α-cristobalite SiO2(101) with 4.9 F per nm², surface Si atom (bonded to 3 O, and to N of the adsorbate; 1.8 Å below the adsorbate-free surface's top heavy atom) beside reacted Zr(NMe2)4 (split into C6H18FN3Zr (with F from the slab, on O and Si) and C2H6N (on Si)), coverage 0.61 per nm²
functional: r2SCAN ΔSCF on r2SCAN+rVV10 geometries
remark: its lab check passed, but had no case like this; other products may be lower
Si 2p3/2 core-level binding energy (CLBE, from the surface's pre-adsorption vacuum level, aligned to one measured peak): 109.12 eV
Si 2p3/2 CLS relative to the substrate component: -0.66 eV
initial-state Si 2p3/2 chemical shift referenced to the substrate signal: -0.35 eV
final-state (screening) contribution to the Si 2p3/2 binding energy shift from the substrate line: -0.31 eV

fluorinated m-HfO2(001) with 7.6 bridging F/nm², Si atom (bonded to 4 H) of intact adsorbed SiH4, coverage 0.95 per nm²
functional: PBEsol ΔSCF on r2SCAN+rVV10 geometries
remark: its lab check passed, but had no case like this; one of several forms of this termination; the surface is metastable, as it has a lower form
Si 2p3/2 core-level binding energy (CLBE, from the surface's pre-adsorption vacuum level, aligned to one measured peak): 106.73 eV

bare β-Si3N4(0001), surface Si atom (bonded to 3 N, and to N of the adsorbate; 0.2 Å below the adsorbate-free surface's top heavy atom; one of 2 alike) beside reacted SiH2(NHtBu)2 (split into C8H19N2Si (on N and Si), H (on Si) and 2 × H (on N)), coverage 0.67 per nm²
functional: r2SCAN ΔSCF on r2SCAN+rVV10 geometries
remark: its lab check passed, but had no case like this; the surface is metastable, as it has a lower form; other products may be lower
Si 2p3/2 core-level binding energy (CLBE, from the surface's pre-adsorption vacuum level, aligned to one measured peak): 107.11 eV
Si 2p3/2 CLS relative to the substrate component: 0.30 eV
initial-state Si 2p3/2 chemical shift referenced to the substrate signal: 0.31 eV
final-state (screening) contribution to the Si 2p3/2 binding energy shift from the substrate line: -0.01 eV

anatase TiO2(001) hydroxylated to 4.7 terminal OH groups/nm², Si atom (bonded to 4 Cl, and to O of the surface) of intact adsorbed SiCl4, coverage 0.78 per nm²
functional: HSE06 ΔSCF on r2SCAN+rVV10 geometries
remark: its lab check passed, but had no case like this; the real surface's full reconstruction is left out
Si 2p3/2 core-level binding energy (CLBE, from the surface's pre-adsorption vacuum level, aligned to one measured peak): 108.96 eV

Si0.5Ge0.5(100)-(2×1), with one Cl on each dimer atom, surface Si atom (bonded to Cl, Ge and Si, and to O of the adsorbate; 2.3 Å below the adsorbate-free surface's top heavy atom) beside intact adsorbed O2, coverage 0.82 per nm²
functional: HSE06 ΔSCF on r2SCAN+rVV10 geometries
remark: one random arrangement of the alloy; at best metastable, as a reacted form is lower; a bond of the surface opens
Si 2p3/2 core-level binding energy (CLBE, from the surface's pre-adsorption vacuum level, aligned to one measured peak): 107.13 eV
Si 2p3/2 CLS relative to the substrate component: 1.70 eV

F/a-Al2O3 at 7.2 F atoms nm⁻², Si atom (in Cl2HSi; bonded to H and 2 Cl, and to O of the surface) of reacted SiHCl3 (split into Cl2HSi (on O) and Cl (on Al)), coverage 0.90 per nm²
functional: r2SCAN ΔSCF on r2SCAN+rVV10 geometries
remark: its lab check passed, but had no case like this; one small patch, and a learned potential made the glass; the surface is metastable, as it has a lower form; other products may be lower
Si 2p3/2 core-level binding energy (CLBE, from the surface's pre-adsorption vacuum level, aligned to one measured peak): 109.09 eV

bare CoSi2(111), ending in a Si-Co-Si trilayer, Si atom (bonded to 4 I, and to Si of the surface) of intact adsorbed SiI4, coverage 0.91 per nm²
functional: r2SCAN ΔSCF on r2SCAN+rVV10 geometries
remark: its lab check passed, but had no case like this; at best metastable, as a reacted form is lower
binding energy of the Si 2p3/2 photoemission line (zero at the Fermi level, calibrated using one measured line): 100.87 eV
Si 2p3/2 CLS relative to the substrate component: 1.48 eV
initial-state Si 2p3/2 chemical shift referenced to the substrate signal: 1.71 eV
final-state (screening) contribution to the Si 2p3/2 binding energy shift from the substrate line: -0.23 eV

Si(100)-(2×1), with one H on each dimer atom, surface Si atom (bonded to 3 Si, and to Mn of the adsorbate; 0.1 Å above the adsorbate-free surface's top heavy atom) beside the adsorbed product of the step Si-H* + Mn(EtCp)2 → Si-Mn(EtCp)* + EtCpH, coverage 0.85 per nm²
functional: r2SCAN ΔSCF on r2SCAN+rVV10 geometries
remark: its lab check passed, but had no case like this; the product may have lower forms
Si 2p3/2 core-level binding energy (CLBE, from the surface's pre-adsorption vacuum level, aligned to one measured peak): 103.56 eV
Si 2p3/2 CLS relative to the substrate component: -0.29 eV
initial-state Si 2p3/2 chemical shift referenced to the substrate signal: -0.36 eV
final-state (screening) contribution to the Si 2p3/2 binding energy shift from the substrate line: 0.07 eV

bare C54-TiSi2(001), surface Si atom (bonded to Si and 4 Ti, and to Zr of the adsorbate; 0.3 Å below the adsorbate-free surface's top heavy atom) beside intact adsorbed Zr(NMe2)4, coverage 0.64 per nm²
functional: r2SCAN ΔSCF on r2SCAN+rVV10 geometries
remark: its lab check passed, but had no case like this; the thin slab distorts; the surface is metastable, as it has a lower form; a bond of the surface opens
binding energy of the Si 2p3/2 photoemission line (zero at the Fermi level, calibrated using one measured line): 98.67 eV
Si 2p3/2 CLS relative to the substrate component: -0.30 eV
initial-state Si 2p3/2 chemical shift referenced to the substrate signal: -0.27 eV
final-state (screening) contribution to the Si 2p3/2 binding energy shift from the substrate line: -0.03 eV

hexagonal La2O3 with a bare (0001) surface, Si atom (bonded to N and 3 C) of intact adsorbed SiMe3(NMe2), coverage 0.83 per nm²
functional: r2SCAN ΔSCF on r2SCAN+rVV10 geometries
remark: its lab check passed, but had no case like this; a little less sure, as it converged slowly
Si 2p3/2 core-level binding energy (CLBE, from the surface's pre-adsorption vacuum level, aligned to one measured peak): 105.57 eV

bare (010) surface of NiSi (space group Pnma, b < a and b < c), Si atom (bonded to 4 O) of intact adsorbed Si(OEt)4, coverage 0.44 per nm²
functional: RPBE ΔSCF on r2SCAN+rVV10 geometries
remark: its lab check passed, but had no case like this; the thin slab distorts; the surface is metastable, as it has a lower form
binding energy of the Si 2p3/2 photoemission line (zero at the Fermi level, calibrated using one measured line): 103.71 eV
Si 2p3/2 CLS relative to the substrate component: 4.04 eV

Ge(100)-(2×1), with one OH and one H on each dimer, and every OH on the same side of the row, Si atom (in Cl2HSi; bonded to H and 2 Cl, and to O of the surface) of reacted SiH2Cl2 (split into Cl2H2OSi (with OH from the slab, with no bond to the surface) and H (on Ge)), coverage 0.78 per nm²
functional: HSE06 ΔSCF on r2SCAN+rVV10 geometries
remark: its lab check passed, but had no case like this; other products may be lower
Si 2p3/2 core-level binding energy (CLBE, from the surface's pre-adsorption vacuum level, aligned to one measured peak): 107.76 eV

bare (11-20) face of 4H-SiC, surface Si atom (bonded to 3 C, and to O of the adsorbate; level with the adsorbate-free surface's top heavy atom) beside reacted EtOH (split into C2H5O (on Si) and H (on C)), coverage 0.93 per nm²
functional: PBEsol ΔSCF on r2SCAN+rVV10 geometries
remark: other products may be lower
Si 2p3/2 core-level binding energy (CLBE, from the surface's pre-adsorption vacuum level, aligned to one measured peak): 105.35 eV
Si 2p3/2 CLS relative to the substrate component: -0.21 eV

adsorbate-free Cu(100), Si atom (in H8NSi3; bonded to 2 H and N, and to 4 Cu of the surface) of reacted trisilylamine (split into H8NSi3 (on Cu) and H (on Cu)), coverage 0.99 per nm²
functional: PBEsol ΔSCF on r2SCAN+rVV10 geometries
remark: its lab check passed, but had no case like this; other products may be lower
binding energy of the Si 2p3/2 photoemission line (zero at the Fermi level, calibrated using one measured line): 100.41 eV

amorphous Si2N2O terminated with 1.7 NH2, 3.4 OH and 3.4 NH per nm², surface Si atom (bonded to O and 3 N, and to O of the adsorbate; 1.9 Å below the adsorbate-free surface's top heavy atom) beside intact adsorbed hexafluoroacetylacetone (enol), coverage 0.85 per nm²
functional: HSE06 ΔSCF on r2SCAN+rVV10 geometries
remark: its lab check passed, but had no case like this; one small patch, and a learned potential made the glass; the surface is metastable, as it has a lower form; at best metastable, as a reacted form is lower
Si 2p3/2 core-level binding energy (CLBE, from the surface's pre-adsorption vacuum level, aligned to one measured peak): 107.90 eV
Si 2p3/2 CLS relative to the substrate component: 1.20 eV

hydroxylated wurtzite ZnO(0001) surface with 5.6 OH per nm² in bridge sites, Si atom (in C3H9Si; bonded to 3 C, and to O of the surface) of reacted SiHMe3 (split into C3H9Si (on O) and H (on Zn)), coverage 0.92 per nm²
functional: r2SCAN ΔSCF on r2SCAN+rVV10 geometries
remark: its lab check passed, but had no case like this; the slab has an unscreened polarization field; the slab's own field lowers the top's lines by roughly 0.2 eV against the substrate's; other products may be lower
Si 2p3/2 core-level binding energy (CLBE, from the surface's pre-adsorption vacuum level, aligned to one measured peak): 103.45 eV

bare Pt(111), Si atom (bonded to 3 C and Cl) of intact adsorbed SiMe3Cl, coverage 0.94 per nm²
functional: RPBE ΔSCF on r2SCAN+rVV10 geometries
remark: its lab check passed, but had no case like this; at best metastable, as a reacted form is lower
binding energy of the Si 2p3/2 photoemission line (zero at the Fermi level, calibrated using one measured line): 100.68 eV

bare Ta(110), Si atom (in SiH3; bonded to 3 H, and to 3 Ta of the surface; one of 2 alike) of the adsorbed product of the step Si2H6 → SiH3* + SiH3*, coverage 0.81 per nm²
functional: r2SCAN ΔSCF on r2SCAN+rVV10 geometries
remark: its lab check passed, but had no case like this; the product may have lower forms
binding energy of the Si 2p3/2 photoemission line (zero at the Fermi level, calibrated using one measured line): 99.42 eV